Relaxed structures from a DFT study of randomly placed interstitial C atoms in CoAl (Pm-3m); 6.1 per 100 lattice sites, begun with parallel moments

They can include metastable forms, forms that only their symmetry keeps from distorting, and reference structures, such as a clean host or a free molecule. Many lattices were held, and may come from another functional. Learned potentials proposed many of the starting structures, and made any amorphous part.

A periodic cell (106 Al, 13 C and 106 Co atoms, net moment 32.1 μB), relaxed in PBEsol with the lattice free:
225
Lattice="-0.0084 -11.7477 5.7019 2.8482 -5.8647 -11.3894 14.2596 2.9448 2.8458" pbc="T T T"
Al 4.288 -7.213 -9.931
Co 5.684 -8.732 -8.502
Co 8.572 -5.864 -8.527
Co 11.422 -5.892 -8.53
Co 2.83 -5.817 -8.507
Co 5.7 -5.819 -8.506
Co 2.858 -8.744 -8.252
Al 7.232 -10.114 -7.206
Al 7.194 -7.273 -7.165
Al 12.811 -7.323 -7.169
Al 4.167 -13.371 -7.101
Al 4.204 -10.323 -7.072
Al 10.012 -10.173 -7.145
Al 10.005 -7.308 -7.096
Al 4.255 -7.215 -7.097
C 17.076 -5.796 -7.128
Al 9.982 -4.463 -7.078
Al 12.849 -4.421 -7.115
Al 4.226 -4.31 -7.139
Al 7.193 -4.332 -7.148
Al 15.648 -4.266 -7.144
Co 2.79 -14.774 -5.697
Co 5.699 -14.829 -5.702
C 8.559 -13.203 -5.703
Co 5.659 -12.212 -5.667
Co 2.838 -11.875 -5.675
Co 11.361 -11.66 -5.683
Co 8.589 -11.478 -5.71
C 5.821 -10.537 -5.734
Co 14.272 -9.048 -5.711
Co 11.446 -8.768 -5.705
Co 8.575 -8.735 -5.695
C 14.308 -7.332 -5.68
C 5.752 -7.09 -5.657
Co 11.426 -5.861 -5.681
Co 2.838 -5.779 -5.671
Co 8.555 -5.831 -5.676
Co 5.708 -5.41 -5.686
Co 11.411 -2.98 -5.696
Co 2.831 -2.877 -5.698
Co 5.729 -2.857 -5.684
Co 8.597 -2.941 -5.684
Co 14.247 -2.934 -5.654
Co 2.877 -8.787 -5.63
Co 5.715 -8.811 -5.619
Co 14.292 -5.614 -5.635
Al 12.851 -13.201 -4.361
Al 4.245 -16.184 -4.266
Al 4.259 -13.423 -4.269
Al 10.002 -13.214 -4.257
Al 4.317 -10.379 -4.289
Al 15.68 -10.367 -4.256
Al 12.817 -10.254 -4.274
Al 9.979 -10.131 -4.268
Al 9.998 -7.294 -4.275
Al 4.213 -7.249 -4.261
Al 12.769 -4.399 -4.25
Al 4.172 -4.274 -4.264
Al 7.252 -4.303 -4.269
Al 12.744 -1.458 -4.317
Al 15.709 -1.429 -4.317
Al 7.106 -16.214 -4.246
Al 7.132 -13.34 -4.176
Al 7.195 -10.244 -4.155
Al 7.237 -7.325 -4.209
Al 12.797 -7.315 -4.211
Al 1.469 -4.37 -4.199
Al 9.993 -4.4 -4.248
Al 15.714 -4.325 -4.178
Al 10.024 -1.522 -4.239
Al 15.738 -7.38 -4.146
Co 8.606 -14.769 -2.864
Co 2.818 -14.713 -2.865
Co 14.202 -14.685 -2.87
Co 2.889 -12.022 -2.914
Co 5.711 -11.841 -2.863
Co 14.198 -11.744 -2.854
C 2.857 -10.308 -2.857
Co 5.699 -8.783 -2.863
Co 14.243 -8.833 -2.856
Co 2.856 -8.594 -2.867
C 5.726 -4.362 -2.85
Co 11.398 -14.933 -2.845
Co 5.704 -14.748 -2.839
C 11.48 -13.211 -2.812
Co 8.589 -11.738 -2.844
Co 11.387 -11.492 -2.839
Co 8.576 -8.733 -2.812
Co 11.412 -8.746 -2.842
Co 5.702 -6.069 -2.805
Co 2.846 -5.873 -2.826
Co 11.4 -5.862 -2.837
Co 8.557 -5.84 -2.831
Co 14.241 -5.845 -2.828
Co 14.193 -3.128 -2.793
Co 11.412 -2.973 -2.818
Co 8.576 -2.904 -2.812
Co 2.85 -2.845 -2.822
Co 5.698 -2.651 -2.817
C 14.23 -1.413 -2.831
Al 7.139 -13.276 -1.463
Al 7.062 -10.292 -1.502
Al 15.626 -10.347 -1.461
Al 15.612 -7.356 -1.477
Al 1.36 -4.408 -1.529
Al 1.397 -1.365 -1.499
Al 4.316 -13.265 -1.412
Al 9.954 -13.294 -1.402
Al 15.636 -13.218 -1.427
Al 4.364 -10.297 -1.378
Al 1.409 -10.241 -1.402
Al 10.007 -10.174 -1.448
Al 12.829 -10.199 -1.386
Al 1.362 -7.363 -1.431
Al 4.307 -7.395 -1.375
Al 7.12 -7.308 -1.4
Al 9.996 -7.251 -1.439
Al 12.833 -7.336 -1.41
Al 12.785 -4.458 -1.378
Al 4.249 -4.363 -1.391
Al 9.97 -4.387 -1.418
Al 15.673 -4.377 -1.413
Al 9.992 -1.477 -1.424
Al 12.745 -1.473 -1.368
Al 4.281 -1.357 -1.417
Al 7.176 -1.425 -1.387
Al 12.901 -13.213 -1.323
Al 7.176 -4.359 -1.342
Co 2.838 -2.646 -0.053
Co 14.219 0.06 -0.053
Co 8.559 -11.979 -0.001
Co 2.892 -11.762 -0.045
Co 5.74 -11.793 -0.017
Co 11.362 -11.737 -0.015
Co 14.233 -11.72 0.016
C 8.514 -10.256 -0.015
Co 2.86 -8.838 -0.002
Co 5.742 -8.818 0.016
Co 14.281 -8.815 0.009
Co 11.336 -8.725 0.021
Co 8.539 -8.536 0.01
Co 2.827 -6.097 -0.019
Co 5.683 -5.851 0.012
Co 11.377 -5.85 0.007
Co 14.25 -5.866 -0.003
Co 8.537 -5.817 0.008
C 2.752 -4.369 0.042
Co 11.387 -2.961 0.002
Co 14.216 -2.962 -0.009
Co 8.578 -2.916 0.013
Co 5.71 -2.844 -0.001
Co 2.835 0.013 0.002
Co 5.734 -0.023 0.017
Co 8.582 -0.042 0.009
Co 11.381 -0.004 -0.022
Al 12.75 -10.278 1.328
Al 4.26 -13.156 1.393
Al 7.145 -13.214 1.435
Al 1.452 -10.312 1.405
Al 4.318 -10.335 1.375
Al 15.726 -10.295 1.375
Al 1.313 -7.432 1.372
Al 4.369 -7.383 1.404
Al 12.808 -7.267 1.358
Al 9.927 -7.223 1.439
Al 7.114 -4.358 1.418
Al 9.965 -4.381 1.424
Al 12.813 -4.417 1.429
Al 4.338 -4.302 1.439
Al 7.155 -1.463 1.428
Al 10.002 -1.473 1.427
Al 12.792 -1.503 1.373
Al 7.159 1.345 1.42
Al 9.997 1.415 1.386
Al 12.766 1.549 1.35
Al 1.481 -13.179 1.467
Al 7.08 -10.302 1.485
Al 9.966 -10.32 1.462
Al 7.079 -7.269 1.468
Al 1.35 -4.43 1.525
Al 4.28 -1.411 1.453
Co 14.196 0.074 2.546
Co 5.719 -11.753 2.843
Co 8.558 -11.8 2.844
Co 2.863 -11.74 2.834
Co 8.506 -8.786 2.834
C 12.804 -8.791 2.821
Co 14.502 -8.815 2.821
C 2.807 -7.361 2.798
Co 11.366 -5.857 2.841
Co 14.244 -5.927 2.835
Co 8.518 -5.807 2.842
Co 11.4 -2.96 2.838
Co 14.246 -2.969 2.826
Co 8.567 -2.902 2.837
Co 5.745 -2.845 2.832
Co 11.422 0.019 2.812
Co 11.37 -11.74 2.859
Co 14.247 -11.455 2.86
Co 2.877 -9.087 2.864
Co 5.715 -8.898 2.855
Co 11.097 -8.771 2.86
Co 5.692 -5.802 2.865
Co 2.895 -5.647 2.896
Al 7.168 -10.346 4.245
Al 4.302 -7.473 4.217
Al 7.17 -7.328 4.207
Al 12.848 -4.478 4.236
Al 9.945 -4.426 4.241
Al 12.858 -1.539 4.178
Al 1.38 -10.351 4.289
Al 4.297 -10.389 4.286
Al 9.903 -10.316 4.284
Al 12.738 -10.27 4.329
Al 9.878 -7.281 4.299
Al 12.773 -7.293 4.3
Co 5.742 -9.074 5.703
Co 8.525 -8.869 5.705
Co 11.322 -8.787 5.658
Co 14.229 -8.779 5.652
Co 14.235 -5.972 5.683
Co 11.368 -5.876 5.68
Co 14.243 -3.014 5.715
Al 12.775 -7.366 7.109
Co 14.217 -8.789 8.524

A periodic cell (106 Al, 13 C and 106 Co atoms, net moment 11.1 μB), relaxed in PBEsol with the lattice free:
225
Lattice="-2.9612 5.7088 -11.3516 2.963 -11.3945 -5.6649 -14.7139 -2.8204 -0.0056" pbc="T T T"
Al -4.436 -7.068 -15.65
Al -7.345 -4.292 -15.668
Al -4.394 -4.295 -15.697
Al -7.331 -7.071 -15.627
Al -1.498 -4.273 -15.592
Al -13.314 -7.123 -15.481
Al -10.199 -7.098 -15.533
Co -2.966 -2.833 -14.355
Co -11.705 -8.535 -14.179
Co -8.769 -8.499 -14.183
Co -8.805 -5.679 -14.171
Co -5.851 -5.66 -14.217
Co -3.004 -5.636 -14.175
Co -11.784 -2.85 -14.165
Co -9.077 -2.796 -14.205
C -7.354 -2.798 -14.168
Co -5.634 -2.834 -14.23
Co -14.727 -5.697 -14.145
Co -11.769 -5.727 -14.133
Co -0.064 -5.737 -14.128
Co -14.695 -2.855 -14.145
Al -13.146 -9.934 -12.756
Al -10.217 -9.91 -12.776
Al -13.216 -7.138 -12.755
Al -10.298 -7.146 -12.783
Al -7.324 -7.116 -12.796
Al -10.409 -4.284 -12.792
Al -7.295 -4.331 -12.779
Al -13.223 -1.408 -12.764
Al -10.396 -1.3 -12.808
Al -7.404 -1.261 -12.755
Al -7.345 1.449 -12.805
Al -4.489 1.473 -12.813
Al -4.458 -7.037 -12.729
Al -1.642 -7.006 -12.666
Al -13.201 -4.272 -12.736
Al -4.464 -4.308 -12.663
Al -1.402 -4.297 -12.693
Al -16.132 -1.364 -12.737
Al -1.343 -1.421 -12.665
C -2.937 -2.842 -12.632
Al -4.497 -1.37 -12.645
C -2.931 0.023 -12.506
Co -3.06 3.063 -11.659
Co -11.736 -8.532 -11.357
Co -8.81 -8.526 -11.357
C -8.862 -4.209 -11.403
Co -11.716 -2.787 -11.352
Co -8.934 -2.511 -11.359
Co -11.766 0.075 -11.377
Co -8.888 0.111 -11.379
Co -11.786 2.901 -11.371
Co -8.835 2.923 -11.419
Co -5.939 2.89 -11.412
Co -5.915 -8.484 -11.332
Co -3.07 -8.464 -11.282
Co 0 -8.463 -11.314
Co -8.845 -5.92 -11.334
Co -14.569 -5.71 -11.321
Co -11.716 -5.737 -11.335
Co -5.965 -5.685 -11.302
Co 0.055 -5.723 -11.325
Co -14.573 -2.815 -11.313
Co -6.04 -2.801 -11.334
Co -14.636 0.016 -11.342
Co -5.994 0.064 -11.333
C -16.236 2.806 -11.333
Co -14.506 2.843 -11.287
Co -2.95 -5.611 -11.206
Co -2.91 -2.804 -10.913
Co -2.925 -0.298 -10.782
Al -10.286 -9.91 -9.981
Al -7.318 -9.9 -9.966
Al -13.137 -1.365 -9.95
Al -10.293 1.524 -9.969
Al -7.437 1.516 -9.965
C -2.997 2.868 -9.959
Al -13.184 -9.952 -9.945
Al -4.448 -9.921 -9.888
Al -1.574 -9.885 -9.918
Al -10.305 -7.173 -9.898
Al -7.392 -7.167 -9.896
Al -13.167 -7.142 -9.924
Al -4.477 -7.132 -9.932
Al -1.447 -7.115 -9.921
Al -13.086 -4.262 -9.931
Al -10.34 -4.258 -9.884
Al -1.294 -4.293 -9.872
Al -7.43 -4.221 -9.88
Al -4.589 -4.186 -9.91
Al -1.056 -1.464 -9.863
Al -16.01 -1.385 -9.911
Al -4.811 -1.426 -9.853
Al -10.34 -1.293 -9.918
Al -7.474 -1.324 -9.908
Al -13.139 1.453 -9.922
Al -4.604 1.463 -9.926
Al -4.587 4.322 -9.933
Al -16.105 1.369 -9.817
C -2.931 -1.325 -9.113
Co -8.817 -11.319 -8.755
Co 0.02 -8.537 -8.564
Co -11.733 -11.355 -8.548
Co -5.896 -11.343 -8.512
Co -11.745 -8.576 -8.513
Co -8.829 -8.586 -8.514
Co -5.927 -8.516 -8.477
Co -2.954 -8.493 -8.489
Co -14.527 -5.714 -8.476
Co -11.698 -5.749 -8.495
Co -8.86 -5.726 -8.505
Co -6.152 -5.677 -8.45
C -4.398 -5.68 -8.478
Co 0.095 -5.749 -8.499
Co -14.481 -2.794 -8.511
Co -11.688 -2.778 -8.517
Co -8.895 -2.771 -8.517
Co -14.509 0.075 -8.538
Co -11.697 0.1 -8.54
Co -8.88 0.106 -8.529
Co -6.104 0.067 -8.489
Co -8.864 2.926 -8.536
Co -6.053 2.949 -8.503
Co -2.677 -5.702 -8.446
Co -2.881 -3.015 -8.423
Co -6.093 -2.825 -8.438
Co -2.957 0.391 -8.356
Co -3.173 2.98 -8.234
Al 1.439 -9.928 -7.176
Al -4.56 -1.389 -7.152
Al -10.366 -12.817 -7.149
C -8.837 -11.392 -7.05
Al -13.201 -9.996 -7.101
Al -10.35 -9.953 -7.069
Al -7.305 -9.929 -7.067
Al -4.407 -9.942 -7.101
Al -1.452 -9.945 -7.144
Al -13.185 -7.191 -7.1
Al -10.245 -7.208 -7.109
Al -1.375 -7.167 -7.083
Al -13.189 -4.26 -7.145
Al -10.242 -4.256 -7.149
Al -1.283 -4.312 -7.064
Al -15.742 -1.368 -7.133
Al -7.46 -1.377 -7.07
Al -1.298 -1.421 -7.147
Al -13.112 -1.306 -7.137
Al -10.259 -1.297 -7.139
Al -10.306 1.5 -7.108
Al -7.502 1.507 -7.081
Al -4.891 1.486 -7.079
Al -7.445 -7.162 -7.046
Al -4.439 -7.177 -7.017
Al -7.494 -4.226 -7.039
Al -4.557 -4.231 -7.031
C -2.955 1.672 -6.989
Co -2.923 -3.109 -5.753
C -2.916 -1.39 -5.789
Co -11.775 -11.416 -5.659
Co -5.856 -11.355 -5.653
Co -2.893 -11.363 -5.725
Co 0.003 -11.367 -5.735
Co 2.684 -11.377 -5.735
Co -11.733 -8.595 -5.658
Co 0.033 -8.564 -5.705
Co -2.911 -8.543 -5.69
Co -11.692 -5.979 -5.678
Co -8.892 -5.718 -5.67
Co -5.985 -5.706 -5.683
Co -2.885 -5.731 -5.719
Co 0.094 -5.747 -5.669
C -11.745 -4.265 -5.679
Co 0.119 -2.888 -5.686
Co -14.556 -2.812 -5.707
Co -8.92 -2.783 -5.668
Co -5.959 -2.828 -5.662
Co -11.696 -2.559 -5.736
Co -6.028 0.032 -5.66
Co -14.613 0.084 -5.693
Co -11.733 0.098 -5.717
Co -8.867 0.083 -5.68
Co -3.003 0.347 -5.729
Co -8.842 -8.594 -5.627
Co -5.928 -8.533 -5.646
Co -8.834 -11.427 -5.346
Al -1.439 -7.097 -4.356
Al 1.548 -7.161 -4.273
Al -7.434 -7.09 -4.273
Al -4.421 -7.048 -4.331
Al -7.419 -4.307 -4.325
Al -4.403 -4.343 -4.306
Al -1.408 -4.3 -4.296
Al -13.249 -1.37 -4.308
Al -1.384 -1.411 -4.336
Al -10.29 -1.314 -4.303
Al -7.422 -1.322 -4.314
Al -4.434 -1.346 -4.336
Al -1.379 1.474 -4.3
Al -10.332 -9.98 -4.18
Al -7.352 -9.98 -4.218
Al -13.217 -7.16 -4.238
Al -10.26 -7.198 -4.211
Al -13.257 -4.265 -4.237
Al -10.292 -4.295 -4.235
Co -2.938 -2.856 -2.956
Co -2.953 0.081 -2.974
Co -11.738 -5.753 -2.855
Co 0.028 -5.754 -2.928
Co -8.875 -5.668 -2.853
Co -5.924 -5.661 -2.878
Co -2.895 -5.707 -2.873
Co -14.713 -2.806 -2.907
Co -11.752 -2.783 -2.89
Co -9.065 -2.8 -2.865
C -7.337 -2.802 -2.871
Co -5.623 -2.817 -2.903
Co 0.002 -2.846 -2.901
Co -5.882 0.024 -2.868
Al -13.148 -4.284 -1.556
Al -1.602 -1.373 -1.591
Al -4.364 -1.359 -1.478
Al -10.31 -4.291 -1.436
Al -7.363 -4.267 -1.403
Al -10.258 -1.387 -1.387
Al -7.363 -1.315 -1.391

A periodic cell (106 Al, 13 C and 106 Co atoms, net moment 32.6 μB), relaxed in PBEsol with the lattice free:
225
Lattice="0.011 -5.7348 11.56 -8.6544 8.5932 5.7671 -11.5279 -8.5783 -2.8889" pbc="T T T"
Al -12.957 -7.128 -1.544
Al -10.121 -7.118 -1.479
Co -11.542 -8.614 -0.266
Co -14.352 -5.73 -0.075
Co -11.527 -5.682 -0.095
Co -8.654 -5.646 -0.066
Co -8.68 -2.767 -0.025
Co -5.738 -2.807 -0.037
Al -10.044 -7.053 1.301
Al -15.766 -4.325 1.324
Al -12.943 -4.256 1.302
Al -7.157 -4.277 1.266
Al -4.303 -4.345 1.334
Al -10.131 -4.193 1.313
Al -4.287 -1.378 1.338
Al -1.435 -1.446 1.294
Al -12.991 -7.145 1.369
Al -12.947 -1.383 1.385
Al -10.151 -1.359 1.381
Al -7.195 -1.373 1.402
Al -4.293 1.413 1.414
C -11.441 -8.573 1.463
Co -11.563 -5.646 2.603
Co -2.861 -2.844 2.613
Co -14.317 -5.708 2.844
Co -17.572 -2.928 2.85
Co -14.158 -2.863 2.833
Co -11.554 -2.839 2.816
Co -8.898 -2.765 2.849
Co -17.304 -0.294 2.848
Co -11.552 0.028 2.841
Co -2.805 -0.014 2.776
Co -8.669 -8.794 2.923
C -8.69 -7.064 2.893
Co -5.754 -5.671 2.876
Co -8.582 -5.349 2.882
C -7.195 -2.963 2.864
C -15.872 -2.878 2.861
Co -5.475 -2.876 2.856
Co -14.446 -0.042 2.858
Co -8.682 -0.026 2.871
Co -5.682 -0.024 2.863
Co -8.659 2.811 2.876
Co -5.708 2.818 2.88
Co -11.554 -8.653 3.176
Al -7.174 1.392 4.216
Al -7.255 4.263 4.21
C -11.496 -5.706 4.321
C -2.868 -2.928 4.329
Al -18.806 -1.506 4.303
Al -12.954 -1.41 4.322
Al -10.217 -1.428 4.321
Al -7.16 -1.446 4.319
Al -4.213 -1.356 4.309
Al -1.41 -1.442 4.343
Al -13.023 1.363 4.346
Al -10.143 1.374 4.279
Al -4.173 1.402 4.261
Al -10.115 4.334 4.291
Al -12.998 4.373 4.334
Al -10.089 -10.072 4.444
Al -13.004 -7.158 4.416
Al -7.169 -7.125 4.382
Al -4.312 -4.417 4.398
Al -15.787 -4.333 4.406
Al -12.971 -4.251 4.36
Al -10.1 -4.169 4.398
Al -15.83 -1.448 4.405
Al -15.881 1.379 4.407
Al -12.95 -10.034 4.492
Al -10.064 -7.178 4.474
Al -7.113 -4.278 4.505
Co -17.323 -2.887 5.737
Co -17.341 -0.056 5.733
Co -11.597 0.013 5.749
Co -8.896 2.839 5.727
Co -5.453 2.836 5.747
Co -14.462 2.886 5.695
Co -11.564 2.851 5.7
Co -11.54 5.738 5.696
Co -8.701 5.68 5.713
Co -11.523 -11.46 5.849
Co -8.658 -8.553 5.81
Co -8.615 -5.67 5.829
Co -5.723 -5.743 5.833
Co -14.404 -2.866 5.769
Co -11.605 -2.863 5.838
Co -8.645 -2.825 5.81
Co -5.628 -2.844 5.822
Co -14.455 -0.004 5.756
Co -8.884 -0.031 5.772
C -7.16 0.02 5.805
Co -5.434 -0.017 5.807
C -7.172 2.836 5.761
Co -14.371 -8.572 5.861
Co -11.54 -8.555 5.872
Co -14.383 -5.697 5.851
Co -0.024 -2.884 5.865
Co -2.789 -0.018 5.851
Co -11.561 -5.681 6.059
Co -2.841 -2.886 6.053
Al -10.119 -9.937 7.224
Al -15.793 -7.137 7.206
Al -7.211 -7.115 7.246
Al -10.046 -4.292 7.248
Al -7.114 -4.291 7.222
Al -15.861 -4.228 7.212
Al -18.729 -1.558 7.204
Al -15.883 -1.462 7.2
Al -13.101 -1.418 7.161
Al -10.163 -1.435 7.155
Al -15.849 1.454 7.165
Al -13.058 1.49 7.156
Al -10.164 1.451 7.219
Al -10.135 4.27 7.162
Al -12.953 -10.011 7.269
Al -12.999 -7.15 7.324
Al -10.056 -7.117 7.302
Al -4.335 -7.14 7.295
Al -13.07 -4.275 7.286
Al -4.301 -4.334 7.303
Al -1.398 -4.346 7.299
Al -7.089 -1.468 7.267
Al -4.24 -1.434 7.344
Al -7.167 1.428 7.339
Al -4.203 1.444 7.3
Al -7.283 4.278 7.295
Co -11.63 0.013 8.388
Co -14.467 0.009 8.638
Co -8.654 -0.034 8.649
Co -11.552 2.858 8.636
Co -8.725 5.699 8.612
Co -11.501 -11.409 8.651
Co -8.685 -11.183 8.662
Co -14.415 -8.611 8.679
Co -11.527 -8.545 8.676
Co -8.651 -8.509 8.681
Co -5.795 -8.548 8.672
Co -14.464 -5.684 8.707
Co -11.552 -5.678 8.715
Co -8.587 -5.677 8.701
Co -5.741 -5.721 8.694
Co -2.854 -5.736 8.701
Co -17.329 -5.459 8.665
Co -8.385 -2.888 8.686
Co -5.698 -2.883 8.701
Co -2.838 -2.898 8.736
Co -17.311 -2.844 8.693
Co -14.474 -2.837 8.693
Co -11.824 -2.82 8.673
C -10.106 -2.815 8.715
Co -5.684 -0.008 8.711
Co -8.708 2.841 8.653
Co -5.749 2.881 8.687
Al -12.945 -10.001 10.064
Al -10.117 -9.924 10.108
Al -7.239 -9.888 10.135
Al -15.812 -7.174 10.142
Al -4.302 -7.154 10.086
Al -12.981 -7.121 10.084
Al -10.085 -7.094 10.093
Al -7.193 -7.125 10.113
Al -4.293 -4.314 10.126
Al -1.411 -4.311 10.13
Al -15.877 -4.236 10.148
Al -7.153 -1.453 10.119
Al -4.26 -1.495 10.115
C -11.56 -0.007 10.097
Al -7.267 1.422 10.055
Al -13.038 1.477 10.09
Al -10.046 1.458 10.137
Al -10.037 4.208 10.14
Al -7.272 4.323 10.088
Al -13.038 -4.276 10.154
Al -10.089 -4.32 10.18
Al -7.125 -4.32 10.156
Al -18.76 -4.248 10.16
Al -15.869 -1.43 10.153
Al -13.112 -1.435 10.16
Al -10.016 -1.419 10.231
Co -14.357 -8.583 11.494
Co -11.539 -8.51 11.479
Co -17.321 -5.75 11.537
Co -14.427 -5.727 11.531
Co -11.547 -5.692 11.529
Co -8.62 -5.715 11.542
Co -5.734 -5.737 11.539
Co -2.858 -5.721 11.5
Co -2.854 -2.885 11.545
Co -11.556 -2.852 11.592
Co -8.589 -2.901 11.553
Co -5.721 -2.922 11.569
Co -17.313 -2.827 11.611
Co -14.475 -2.84 11.605
Co -5.711 -0.29 11.583
Co -14.443 0.048 11.58
Co -8.591 -0.033 11.585
C -5.778 1.411 11.551
Co -11.521 2.824 11.629
Co -8.634 2.856 11.598
Co -11.542 -0.015 11.816
Al -15.818 -7.185 12.87
Al -15.851 -4.357 12.895
Al -12.997 -4.345 12.944
Al -18.779 -4.299 12.951
Al -10.044 -4.318 12.956
Al -7.167 -4.333 13.009
Al -10.01 -1.463 13
Al -7.197 -1.531 13.02
Al -4.262 -1.507 13.019
Al -13.045 -1.392 13.005
Al -15.899 -1.314 12.959
Al -10.051 1.434 13.036
Al -7.249 1.407 13.05
C -17.263 -4.308 14.414
C -13.036 -2.889 14.449
Co -11.319 -2.879 14.42
Co -14.745 -2.824 14.442
Co -5.764 -0.07 14.41
Co -11.516 -0.007 14.44
Co -8.648 -0.041 14.413
Co -8.643 2.843 14.459
Al -7.269 1.367 15.811
Al -10.088 1.412 15.851
Co -8.628 2.829 17.267
